First-principles data

We ran DFT-r2SCAN on an O vacancy with added H near the interface of amorphous HfO2 on amorphous SiO2 (2.7 Å into the amorphous HfO2 from interface 1) (remark: one site in one model; shallow levels aren't counted; the passivant doesn't stay bonded at the defect; a nearby site is lower; a lower state of another sort isn't counted; includes a wider rearrangement of the stack) and found that its stable charge with the Fermi level at the VBM of amorphous HfO2 is 3 e and its stable charge with the Fermi level at the CBM of amorphous HfO2 is -1 e.